Simulation summary

1. Si(100)-(2×1), with one Cl on each dimer atom, reaction SnCl4 → SnCl3* + Cl* (opening one of the surface's Si-Si bonds), 1.18 nm² cell: r2SCAN+rVV10 newly formed Sn-Si bond length in the product 2.64 Å, newly formed Cl-Si bond length in the product 2.11 Å